First-principles data

r2SCAN gives the (010) surface of Ag2S3 (Fdd2) (12.3 Å film) a calculated E$_{g}$ (direct) of 1.780 eV.